crystal & symmetry & functional & volume per atom [A^3/atom] \\
\hline
Au$_{2}$AsPO$_{8}$ & C2 & r²SCAN & 15 \\